* Sc3RhIr2 (space group P-3m1): DFT (r2SCAN) calculated fundamental gap including spin–orbit effects 0.00 eV
* Sr3Pt7Au2 (space group R-3m): DFT (r2SCAN) calculated fundamental gap including spin–orbit effects 0.00 eV
* BaPt5Ga3 (space group Cmcm): DFT (r2SCAN) calculated fundamental gap including spin–orbit effects 0.00 eV
* Sc6CuSn2 (space group P-62m): DFT (r2SCAN) calculated fundamental gap including spin–orbit effects 0.00 eV
* Zr4SnC2Te (space group P-6m2): DFT (r2SCAN) calculated fundamental gap including spin–orbit effects 0.00 eV
* NiMn2Te6 (space group P-31m): r2SCAN+rVV10 calculated fundamental gap including spin–orbit effects 0.00 eV
* ScHfAg (space group C2/m): DFT (r2SCAN) calculated fundamental gap including spin–orbit effects 0.00 eV
* NaCaTlPb (space group F-43m): hybrid DFT (HSE06) calculated fundamental gap including spin–orbit effects 0.00 eV
* Mg8Pt2In (space group C2/m): DFT (r2SCAN) calculated fundamental gap including spin–orbit effects 0.00 eV
* Ir2AgZn9 (space group P4/mmm): DFT (r2SCAN) calculated fundamental gap including spin–orbit effects 0.00 eV
* Tl2Np2TiS6 (space group C2/m): r2SCAN+rVV10 calculated fundamental gap including spin–orbit effects 0.00 eV
* TlCu2F4 (space group C2/c): DFT (r2SCAN) calculated fundamental gap including spin–orbit effects 0.00 eV
* HfCr4Al (space group F-43m): DFT (r2SCAN) calculated fundamental gap including spin–orbit effects 0.00 eV
* Lu2SnCl2 (space group P-3m1): r2SCAN+rVV10 calculated fundamental gap including spin–orbit effects 0.00 eV
* V4AuInC2 (space group P-6m2): DFT (r2SCAN) calculated fundamental gap including spin–orbit effects 0.00 eV
* Pd4PtAgAu2 (space group P4/mmm): DFT (r2SCAN) calculated fundamental gap including spin–orbit effects 0.00 eV